compound  space group  case  theory  result
G-phase MnAl12  -  Pd_Al center, 1 out of 24  DFT-PBEsol  density of states within about 0.4 eV of the Fermi level 0.385 states/eV per atom
Y2NbIr4Si3 (yttrium niobium iridium silicide)  P-4m2  -  DFT-PBEsol  density of states within about 0.4 eV of the Fermi level 0.567 states/eV per atom
In7P5Sb2  P1  neutral P_Sb center (site 1 of 2), simulation box of 28 atoms  DFT-r2SCAN  mean outward shift of the defect site's first shell of neighbours -0.193 Å; largest shift of a host atom 0.200 Å
In2S2Se  R-3m  -  r²SCAN+D3(BJ)  energy of formation -0.8 eV/atom